Simulation summary

- ordered TlBr0.5I0.5 (space group #123): BLYP c13 5.93 GPa, c33 28.49 GPa, c44 3.65 GPa
- LiAu2 (space group #164): PBEsol c13 55.18 GPa, c33 151.2 GPa, c44 20.20 GPa, VRH Poisson's ratio 0.379, polycrystalline longitudinal sound velocity 3.232 km/s, transverse elastic wave velocity in the polycrystal 1.425 km/s
- GeSe2 (space group #164): PBE+D3(BJ) c13 23.71 GPa, c33 25.77 GPa, c44 10.47 GPa, VRH Poisson's ratio 0.289
- Hf3PtS8 (space group R-3m): PBE c13 18.46 GPa, c33 73.80 GPa, c44 18.82 GPa, VRH Poisson's ratio 0.246, polycrystalline longitudinal sound velocity 3.505 km/s, transverse elastic wave velocity in the polycrystal 2.035 km/s
- Sc3Y2GaN6 (space group #146): PBE c13 97.90 GPa, c33 134.4 GPa, c44 97.54 GPa, VRH Poisson's ratio 0.331, polycrystalline longitudinal sound velocity 6.671 km/s, transverse elastic wave velocity in the polycrystal 3.353 km/s
- TiCu2Al (space group #123): PBE c13 115.6 GPa, c33 136.0 GPa, c44 82.99 GPa, VRH Poisson's ratio 0.326, polycrystalline longitudinal sound velocity 5.651 km/s, transverse elastic wave velocity in the polycrystal 2.872 km/s
- ZrSn3S8 (space group #166): PBEsol c13 20.68 GPa, c33 79.66 GPa, c44 22.29 GPa, VRH Poisson's ratio 0.247, polycrystalline longitudinal sound velocity 4.155 km/s, transverse elastic wave velocity in the polycrystal 2.407 km/s
- TaNbN2 (space group P4/mmm): PBE c13 147.8 GPa, c33 663.2 GPa, c44 68.05 GPa, VRH Poisson's ratio 0.332, polycrystalline longitudinal sound velocity 6.439 km/s, transverse elastic wave velocity in the polycrystal 3.232 km/s
- Na2Li2TeSe (space group R3m): PBE c13 18.36 GPa, c33 39.35 GPa, c44 12.69 GPa
- BaSnO2 (space group P4mm): rev-vdW-DF2 c13 49.26 GPa, c33 52.57 GPa, c44 36.36 GPa, VRH Poisson's ratio 0.305
- Ag2CuIn (space group #123): PBEsol c13 92.54 GPa, c33 135.5 GPa, c44 42.88 GPa, Drude plasma energy ħω_p averaged over directions 8.496 eV, unscreened plasma energy in the basal plane 8.604 eV, intraband plasma energy for polarisation parallel to the c axis 8.275 eV
- Ge2CO2 (space group I-4m2): LDA c13 39.62 GPa, c33 54.85 GPa, c44 39.09 GPa, VRH Poisson's ratio 0.195
- HfTaC2 (space group P4/mmm), on the lattice of TiTaC2: r2SCAN c13 169.9 GPa, c33 948.9 GPa, c44 225.0 GPa, VRH Poisson's ratio 0.232, polycrystalline longitudinal sound velocity 7.301 km/s, transverse elastic wave velocity in the polycrystal 4.315 km/s
- Ba2RuTaO6 (space group #123): PBEsol c13 87.71 GPa, c33 364.9 GPa, c44 86.58 GPa, max. atomic spin moment ms 0.531 μB
- HfSiC2 (space group P63mc): PBEsol c13 124.9 GPa, c33 269.0 GPa, c44 29.55 GPa
- ordered Mg0.5Hg0.5S (space group #115), on the lattice of CdHgS2: PBEsol c13 38.98 GPa, c33 59.42 GPa, c44 25.88 GPa, VRH Poisson's ratio 0.327, polycrystalline longitudinal sound velocity 3.864 km/s, transverse elastic wave velocity in the polycrystal 1.959 km/s